Simulation summary

Formula  Space group  System  Functional  Remark  Result  measured
trigonal V2CS2  P-3m1  Vac_C^{×} center, 35-atom cell  r²SCAN+D3(BJ)  -  density of states within about 0.4 eV of the Fermi level 0.456 states/eV per atom  -
monoclinic Pt4S2Se3Te3  Pm  I_Te center (site 2 of 3), 16.7% I  HISS  -  density of states within about 0.4 eV of the Fermi level 0.229 states/eV per atom  -
orthorhombic CdZn2Te3  Cmc2_1  -  GW (G0W0@r²SCAN)  -  calculated smallest direct gap 2.200 eV  -
monoclinic FeBi2F8  C2/m  (001)-oriented surface, 8.8 Å film  r2SCAN meta-GGA  -  surface energy 0.35 J/m2  -
tetragonal SrPdRuGe2  I-4m2  (100)-oriented surface, 4.2 Å film  r2SCAN meta-GGA  doubtful  density of states within about 0.2 eV of the Fermi level 0.548 states/eV per atom  -
trigonal FeIr2  P-3m1  (11-20)-oriented surface, 5.3 Å film  r2SCAN meta-GGA  -  work function 4.63 eV  -
AuF2  Cmce  -  r²SCAN+D3(BJ)  -  density of states within about 0.4 eV of the Fermi level 0.380 states/eV per atom  -
tetragonal Mg4VO5  I4/m  -  optB88-vdW  not the ground state; doubtful  hole mass (harmonic mean over directions) 2.663 m_e  -
Ta4Mo  -  (100) film, about 11 Å thick ({210} on the underlying cubic axes), with Zr for the outermost Ta  HISS  -  calculated band gap 0.00 eV  -
Y3Sc2InN6  Cmmm  -  r²SCAN+D3(BJ)-ATM  -  volume 13.2 Å³/atom  -
tetragonal Sc2NiAg  P4/mmm  -  r2SCAN meta-GGA  -  lattice constant a 3.214 Å; lattice constant c 6.869 Å  -
orthorhombic VPd  Pnma  -  DFT (PBEsol)  -  lowest optical phonon at the zone centre (negative if imaginary) 77.77 cm⁻¹  -
cubic double perovskite strontium aluminum niobate  -  Fe_Al center, 1 in 4  r²SCAN+rVV10  -  net spin moment of the cell 5 μB; largest spin moment on one atom 4.037 μB  -
Ag3BiSe4  Pmn21  Cl substituting for Se (site 1 of 3), 1 in 16  r2SCAN meta-GGA  -  substitution energy -1.39 eV  -
orthorhombic Sr2Pd2Ga  Fdd2  -  HSE06 hybrid DFT  doubtful: it includes the strain energy of another functional's geometry  energy of formation -0.77 eV/atom  -
CrB4  Pnnm  -  MACE-MPA-0 (machine-learned potential)  -  energy of formation -0.32 eV/atom  -
trigonal HfPdNiAl  P-3m1  (11-20)-oriented surface, 10.4 Å film  HISS  -  calculated band gap 0.00 eV  -
monoclinic Ga3NPSb  Cm  (010)-oriented surface, 7.5 Å film  DFT (PBEsol)  -  electron affinity 3.82 eV  -
hexagonal Zr3Co2Cu3  P-62m  (10-10)-oriented surface, 17.0 Å film  r2SCAN meta-GGA  -  density of states within about 0.2 eV of the Fermi level 0.826 states/eV per atom  -
CuNiAl4Ru4  P4/m  -  PET-OMat-S (machine-learned potential)  -  volume 13.2 Å³/atom  -
monoclinic Pb4HgSe5  C2/m  -  r2SCAN meta-GGA  -  mean electron mass 0.16 m_e  -
tetragonal Ga3Al2As5  I-4m2  (100)-oriented surface, 6.0 Å film  DFT (PBEsol)  doubtful: the gap is so narrow that the bands may be crossed or inverted  calculated smallest direct gap 0.669 eV  Al0.40Ga0.60As (alloy, F-43m): band gap 1.92 eV (film, 296 K, band-edge photoluminescence peak energy, composition by AES)
trigonal MgCd2Zn3S6  P31m  (10-10)-oriented surface, 17.6 Å film  DFT (PBEsol)  -  ionization energy 6.11 eV  -
hexagonal Co3Si  P6_3/mmc  Ta_Co center, 1 in 18  DFT (PBEsol)  -  density of states within about 0.4 eV of the Fermi level 1.226 states/eV per atom  -